crystal & system & theory & remark & change in C 1s binding energy from that of C bonded to 3 H and N in tetrakis(dimethylamino)zirconium vapour [eV] \\
\hline
α-cristobalite SiO2(101) with 4.9 single silanols per nm² & C atom (in C6H20HfN3O3Zr; bonded to 3 H and N; one of 6 alike) of the adsorbed product of the step Hf-O-H* + Zr(NMe2)4 → Hf-O-Zr(NMe2)3* + HNMe2 (earlier: HfCl4 binds at O-H and loses Cl as HCl, then H2O replaces the grafted group's Cl with OH, releasing HCl (three times)), coverage 0.61 per nm² & PBEsol ΔSCF on r2SCAN+rVV10 geometries & not checked against measurements; the product may have lower forms & -0.25 \\